Computed values

- AlH₃(N(CH₃)₃)/Ir(111) precovered with Cl at a density of 6.8 nm⁻², cell cross-section 1.03 nm^2: RPBE//rev-vdW-DF2 (remark: the same calculation in rev-vdW-DF2 missed its lab check on clean surfaces; an adsorbed state may be short-lived; it may split as it lands) adsorbate binding energy (negative = attractive) -3.32 eV
- Mo(N(CH₃)₂)4* on Mo(321) with a preadsorbed Al coverage of 5.4 nm⁻², cell cross-section 1.67 nm^2: rev-vdW-DF2 (remark: this method missed its lab check on clean surfaces) adsorbate binding energy (negative = attractive) -2.76 eV